ScHfCo4 (F-43m); r2SCAN meta-GGA; R at λ = 450 nm: 58 %; R at λ = 550 nm: 60 %; R at λ = 633 nm: 63 %; R at λ = 650 nm: 63 %
SrNi3B (Imma, #74); r2SCAN meta-GGA; imaginary part of the dielectric constant due to interband transitions at 3 eV: 8.4; imaginary part of the dielectric constant due to interband transitions at 5 eV: 5.3
double perovskite Ca2FeIrO6; r2SCAN+U; bulk-to-shear modulus ratio: 2.20; P-wave velocity VP: 6.75 km s⁻¹; transverse wave speed cT: 3.59 km s⁻¹; average sound velocity: 4.01 km s⁻¹; θ_Debye: 531 K; theoretical minimum κL: 1.5 W/m·K
La2Zn (P4/mmm, #123); r2SCAN meta-GGA; bulk modulus B0: 36 GPa
Y2InSn (Amm2, #38), Sn-119 Mossbauer data; r2SCAN meta-GGA; tin isomer shift referenced to SnO2 or CaSnO3: 1.81 mm/s; tin quadrupole splitting Δ: 0.76 mm/s; zz component of the Sn electric-field-gradient tensor in its principal axis system: -9.19 ×10²¹ V/m²; asymmetry parameter of the electric field gradient at Sn: 0.02
MgInGa (P-62m, #189); r2SCAN meta-GGA; mean Bader atomic volume of magnesium: 7.3 Å3; mean Bader atomic volume of indium: 27.4 Å3; mean Bader atomic volume of gallium: 29.5 Å3
Ca2Rh3PtSb4 (P-4m2, #115), Sb-121 Mossbauer data; r2SCAN meta-GGA; average isomer shift relative to InSb: 1.66 mm/s
MgZn2Br6 (C2/c, #15); r2SCAN+rVV10; mean Bader atomic volume of magnesium: 6.1 Å3; mean Bader atomic volume of zinc: 13.7 Å3; mean Bader atomic volume of bromine: 35.1 Å3